First-principles data

Q: What does HSE06 give for Ga on In's site next to interstitial F in bixbyite In2O3 in Ia-3 (charge 0, spin 1/2, on the In site with 6 O at a mean 2.18 Å, about C1 symmetry, nucleus: In with 6 O at 2.13 to 2.24 Å, 4.47 Å from the atom with the most spin) (remark: the isotropic part lacks core polarization)?
A: The smallest-magnitude principal value of the ¹¹⁵In hyperfine tensor is -20.6 MHz, the principal ¹¹⁵In hyperfine coupling constant of intermediate magnitude is -27.6 MHz and the A(¹¹⁵In) principal value (largest in magnitude) is -27.9 MHz.